In experiments on Mg (P63/mmc), the Debye temperature is 400 K (hcp). When hcp Mg (P6_3/mmc) is calculated with PBEsol, the elastic Debye temperature is 394.3 K.
In the lab, InP (zincblende, F-43m) shows a Debye temperature of 424 K (200 K, calorimetric). When wurtzite InP (P63mc) is calculated with PBEsol, the elastic Debye temperature is 292.4 K.